Computed values

1. reaction Mo((CH3)3CN)2Cl2* → Mo((CH3)3CN)2Cl* + Cl* on Mo(110) precovered with 2.3 (CH3)3CN per nm², 1.75 nm² cell: harmonic transition-state theory on r²SCAN+rVV10//rev-vdW-DF2 (remark: the same calculation in rev-vdW-DF2 missed its lab check on clean surfaces' barriers; it may split as it lands; the saddle has no imaginary mode on a rigid slab; may be too fast, as any rise to the separated fragments isn't counted) log10 of the forward rate constant in s⁻¹ (200 °C) 10.4, log10 of the forward rate constant in s⁻¹ (300 °C) 10.9, log10 of the forward rate constant in s⁻¹ (400 °C) 11.2
2. rhombohedral LaAlO3 in R-3c, Bi on Al's site, net spin 1 μB at charge +1 and 0 μB at charge 0: HISS (remark: one charge is never the lowest (negative U)) mass-weighted displacement ΔQ between the charge states (+1/0) 4.34 amu^½ Å, largest displacement of an atom between the charge states (+1/0) 0.36 Å
3. O vacancy with added H and Cl near the interface of SiO2 on Si(001) (model 2), 0.8 Å into the Si from interface 1: DFT-HSE06 (remark: one site in one model) net spin moment (charge state 0) 0.00 μB
4. corundum (Al2O3), hafnium substitutional on aluminum next to a fluorine substitutional on oxygen, charge -1, spin 1/2, about C1 symmetry, nucleus: O with 4 Al at 1.87 to 2.01 Å, 3.32 Å from the atom with the most spin: DFT-HSE06 net p spin on the atom (in its PAW sphere) 0.027 electrons
5. monoclinic (P21/c) HfO2 with La on 6.25% of the cation sites and P on 6.25% of the cation sites, stress-free, one quasi-random Hf28La2P2O64 cell: DFT-PBEsol (remark: not checked against measurements) mean optical permittivity 4.79
6. H/Ge(110) at a coverage of one H on every top-layer Ge atom, etch step (*Ge)(*GeH)Ge(OH)2 + H2O(g) → (*GeH)Ge(OH)3 + *GeH (H2O breaking the Ge-Ge back bond; once the site has reacted with 1 H2O), 1.36 nm² cell: HSE06-D3(BJ)//r²SCAN+rVV10 (remark: r2SCAN+rVV10 missed its lab check on barriers) activation barrier (from the adsorbed state) 1.16 eV, transition-state energy (relative to the separated reactants) 0.70 eV, reverse barrier 0.97 eV
7. ferroelectric orthorhombic HfO2, carbon substitutional on oxygen, charge +1, at a 4-fold site of O, C1 symmetry, local vibrational mode: the only one, mainly a stretch of O-C: DFT-r2SCAN share of the mode's kinetic energy (on the defect's C) 0.63, share of the mode's kinetic energy (on an O 1.46 Å from the defect's C) 0.35
8. anatase-phase TiO2/GeO2 superlattice with (100) interfaces, 2 and 2 cation planes in turn, stress-free, space group Pmna, the ideal anatase cell's axes: r²SCAN+rVV10 (remark: this method missed its lab check) soft-mode frequency along a 297 cm-1, soft-mode frequency along b 286 cm-1, soft-mode frequency along c 323 cm-1, soft-mode share of the ionic permittivity along a 0.51, soft-mode share of the ionic permittivity along b 0.52, soft-mode share of the ionic permittivity along c 0.24
9. amorphous SiO2 with 4.1 OH/nm², band of the bend of OH bonded to Si (mixed with the motion of the slab's own bonds; the higher in wavenumber of 2 such; one mode per cell) at the reacting site before the step O-H* + SiCl4 → O-SiCl3* + HCl, 1.5 nm² cell: rev-vdW-DF2 (remark: such values missed their lab check in r2SCAN+rVV10; one small patch, and a learned potential made the glass; less sure, as it couples to atoms that were held) harmonic wavenumber 852 cm-1
10. diamond cubic Si, substitutional germanium impurity next to a substitutional gold impurity, charge +1, spin 1, about Cs symmetry, nucleus: Ge with 3 Si at 2.39 to 2.40 Å and 1 Au at 2.57 Å, part of the defect, 2.57 Å from the atom with the most spin: r²SCAN on HSE06 geometries (remark: the ground state is unsure) net spin on the atom (in its Voronoi cell) 0.034 electrons
11. In-Ga-Zn oxide (amorphous, 3:2:1 metal atomic ratio), O atom (bonded to 1 In and 2 Ga; 1.90 Å from the defect) at an O vacancy holding two H (charge +2; as one H on metal and a hydroxyl; the missing O was bonded to 2 In and 2 Ga; nearest metals Ga at 1.7 Å, In at 2.3 Å, In at 2.4 Å, Ga at 2.6 Å and In at 3.5 Å): HSE06 on r²SCAN geometries (remark: such values missed their lab check; a learned potential made the glass) quadrupole coupling C_Q of ¹⁷O 4.60 MHz
12. HfZrO4 in Pc, Mn on Hf's site, polar orthorhombic phase, Hf and Zr in alternate (001) planes, charge -2, spin 5/2, about C1 symmetry, nucleus: Hf with 7 O at 2.05 to 2.28 Å, 3.69 Å from the atom with the most spin: DD-PBE0 on HSE06 geometries net spin on the atom (in its Voronoi cell) 0.005 electrons
13. Al(N(CH3)2)3 adsorbed on Al/Ni-terminated NiAl(110) precovered with 2.4 dmap per nm², 1.64 nm² cell, dmap: 1-dimethylamino-2-propoxide: rev-vdW-DF2 (remark: the surface itself rearranges; the layer rearranges into a higher form than its reference, and a lower one may exist; the layer has a lower arrangement that the search missed) shortest bond from adsorbate Al to surface Ni 2.38 Å, shortest bond from adsorbate Al to surface Al 2.93 Å, shortest bond from adsorbate N to surface Al 2.03 Å, longest Al-N bond length within the adsorbate 1.98 Å, longest C-N bond length within the adsorbate 1.48 Å
14. clean Cu(110), surface Cu atom (bonded to H and 7 Cu; level with the adsorbate-free surface's top heavy atom; one of 2 alike) beside the adsorbed product of the step H2O → OH* + H* (H2O dissociates at a bond to H), coverage 0.93 per nm²: r²SCAN on r²SCAN+rVV10 geometries (remark: the product may have lower forms) Bader charge of Cu (ground state) 0.11 e, Bader charge of Cu (with the core hole, counting its charge) 0.58 e
15. Ni_i in a-C:H with 36 at.% H, mean over cells' lowest sites: r²SCAN+rVV10 on r²SCAN geometries (remark: not checked against measurements; the glass is a bond-switching model) transition level above valence band (+1/0) 0.11 eV, transition level above valence band (0/-1) 2.37 eV
16. a bilayer of HfSSe (S-Hf-Se from the bottom) on GaSe sliding from AbbA BaC to AbbA CbA stacking, sites lettered from the bottom, anions in capitals, strained to a common lattice: DFT (LDA) (remark: not checked against measurements) peak interlayer shear stress (out of AbbA CbA stacking) 412 MPa
17. AlP (F-43m) with Te replacing 3.12% of the P atoms (7.6×10²⁰ cm⁻³), periodic array of neutral dopants, at the undoped r2SCAN lattice, no spin-orbit coupling: HSE06 on r²SCAN geometries (remark: not checked against measurements) number of free electrons per dopant 1, computed band gap of the undoped host 2.285 eV
18. a-InZnO (In:Zn = 2:1), O atom (bonded to 1 In and 3 Zn; 3.79 Å from the defect) at two interstitial H from a split H2 (charge 0; as one H on metal and a hydroxyl; the metals nearest to either H are Zn at 1.8 Å, In at 2.0 Å, Zn at 2.5 Å, In at 2.6 Å and In at 2.6 Å): DFT-r2SCAN (remark: not checked against measurements; a learned potential made the glass; with the core hole its sign may differ) initial-state O 1s binding-energy shift (relative to its element's mean in the defect-free film) 0.30 eV, initial-state O 1s binding-energy shift (relative to the same atom without the defect) 0.08 eV
19. hydroxylated h-La2O3(0001) with 10.0 OH nm⁻², Cl atom (bonded to La of the surface; accepting 4 H bonds from O; one of 2 alike) of reacted SiH2Cl2 (split into SiH2 (on O) and 2 × Cl (on La)), coverage 0.83 per nm²: PBEsol ΔSCF on r²SCAN+rVV10 geometries (remark: its lab check passed, but had no case like this; one of several forms of this termination; the surface is metastable, as it has a lower form; other products may be lower; a little less sure, as it converged slowly) core-level Cl 2p3/2 binding energy (from the vacuum level of the adsorbate-free surface, calibrated to one measured line) 201.93 eV
20. bilayer of a-Al2O3 on top of a-InGa3Zn2O8, added O atom (bonded to 1 O at 1.46 Å and 3 Al at 2.05 to 2.12 Å; 2.9 Å into the amorphous Al2O3 from the interface) at interstitial O (charge 0; 2.9 Å into the amorphous Al2O3 from the interface) in a stack: r²SCAN ΔSCF on HSE06 geometries (remark: atoms' shifts narrowly missed their lab check; one small model of the interface; includes a wider rearrangement of the stack; a final state kept from drawing electrons into an empty level) core-level O 1s binding-energy shift (relative to the mean line inside the amorphous Al2O3 without the defect) 1.47 eV
21. gaseous Mo(O)HCl, name: chlorohydridooxomolybdenum: binary-encounter-Bethe (BEB) theory on G0W0 levels//ωB97X-D3(BJ) (remark: not checked against measurements) total electron-impact ionization cross section at 10 eV 0.0108 Å², total electron-impact ionization cross section at 12 eV 0.263 Å², total electron-impact ionization cross section at 15 eV 1.51 Å², total electron-impact ionization cross section at 20 eV 3.97 Å², total electron-impact ionization cross section at 30 eV 7.08 Å², total electron-impact ionization cross section at 50 eV 9.53 Å²
22. amorphous Ga-Zn oxide (Ga:Zn = 5:1), O atom (bonded to 3 Ga; 3.92 Å from the defect) at interstitial H (charge -1; as a hydroxyl; nearest metals Ga at 2.4 Å, Ga at 2.6 Å, Zn at 2.6 Å, Ga at 2.7 Å and Zn at 2.9 Å): DFT-r2SCAN (remark: not checked against measurements; a learned potential made the glass; metals trap two of the electrons; includes a lasting rearrangement of the glass; without the cell's charged background, about 0.2 eV higher per unit of positive charge; with the core hole its sign may differ) initial-state O 1s binding-energy shift (relative to its element's mean in the defect-free film) 0.39 eV, initial-state O 1s binding-energy shift (relative to the same atom without the defect) -0.06 eV
23. In-Ga-Zn oxide (amorphous, 1:4:1 metal atomic ratio), O atom (bonded to 1 In, 1 Ga and 1 Zn at 1.82 to 2.10 Å), defect-free, quenched sample 7: r²SCAN with semicore states (remark: such values missed their lab check; a learned potential made the glass) quadrupole coupling C_Q of ¹⁷O 5.71 MHz
24. baddeleyite (ZrO2), missing oxygen atom next to a chlorine substitutional on oxygen, charge +2, spin 1/2, on the O site with 3 Zr at a mean 2.09 Å and the O site with 3 Zr at a mean 2.09 Å, about C1 symmetry, nucleus: O with 4 Zr at 2.08 to 2.33 Å, 5.63 Å from the atom with the most spin: DFT-HSE06 net p spin on the atom (in its PAW sphere) 0.004 electrons